Calculated properties

r2SCAN meta-GGA predicts that AlAsO4 (F-43m) has a calculated lowest direct band-gap energy E_dir of 4.950 eV.
vdW-DF-cx predicts that YScIn₂N₄ (R3m) (-1% uniaxial strain along [0001]) has a calculated lowest direct band-gap energy E_dir of 1.452 eV.
As measured, ZnGeN2 (Pna21) has a band gap of 3.2 eV. SOGGA11 gives orthorhombic ZnGeN2 (Pna21) a calculated lowest direct band-gap energy E_dir of 2.061 eV.
LDA (VWN) gives Ga₂AlNP₂ (Imm2) (at 4 GPa) a calculated lowest direct band-gap energy E_dir of 0.392 eV.
DD-RSH-CAM predicts that KTl2TaO4 (Cm) (-1% biaxial strain in the (001) plane) has a calculated lowest direct band-gap energy E_dir of 4.939 eV.
vdW-DF2 gives AlB₅N₆ (P3m1) (at 2.5 GPa) a calculated lowest direct band-gap energy E_dir of 5.250 eV.
When In0.2Ga0.8N (alloy, P63mc) is measured, the band gap is 2.4 eV (film, 298 K, n-type, corrected for Fermi energy using interpolated electron mass, resonant Raman scattering). r2SCAN+D3(BJ) gives ordered In₀.₂Ga₀.₈N (R3m) a calculated lowest direct band-gap energy E_dir of 1.031 eV.
PBE0 gives ordered Cd₀.₄Hg₀.₆S₀.₄Te₀.₆ (R3m) a calculated lowest direct band-gap energy E_dir of 0.391 eV.
DFT (PBEsol) gives Ba₂AlSbO₆ (Fm-3m) a calculated lowest direct band-gap energy E_dir of 1.579 eV.
DD-r2SCANH gives ordered Si₀.₅Ge₀.₅ (P-6m2) a calculated lowest direct band-gap energy E_dir of 1.310 eV.
rev-vdW-DF2 predicts that Ga2SSe2 (I41md) has a calculated lowest direct band-gap energy E_dir of 1.675 eV.
r2SCANh predicts that NaMgAs (R-3m) has a calculated lowest direct band-gap energy E_dir of 2.109 eV.
HSE06 hybrid DFT predicts that RuIn₃ (P4₂/mnm) (+1.2% shear strain between [001] and [110]) has a calculated lowest direct band-gap energy E_dir of 1.110 eV.
GW (G0W0@PBE) predicts that BaYF₅ (P4/mmm) has a calculated lowest direct band-gap energy E_dir of 9.763 eV.
r2SCANh gives CaHOI (P6₃mc) (at 1.5 GPa) a calculated lowest direct band-gap energy E_dir of 4.596 eV.
SCAN0 predicts that ScTlSnBr₆ (P312) has a calculated lowest direct band-gap energy E_dir of 4.607 eV.